Simulation summary

Crystal & Space group & Case & Functional & Result \\
\hline
gaseous AgCl(PMe3) & - & name: chloro(trimethylphosphine)silver & ωB97X-D3(BJ) & Ag-Cl distance 2.294 Å; Ag-P distance 2.319 Å; Cl-Ag-P angle 180 degrees \\
copper & Fm-3m & substitutional Ag-Cl pair (both on Cu sites), supercell with 108 lattice sites & r²SCAN & Ag-Cl distance (in the most stable configuration found) 2.82 Å \\